Computed values

Compound & Symmetry & Theory & Bulk modulus [GPa] \\
\hline
Cu$_{3}$Ti$_{3}$S$_{8}$ & R$\bar{3}$m & r2SCAN meta-GGA & 95 \\
Y3InO6 & R-3 & r2SCAN meta-GGA & 153 \\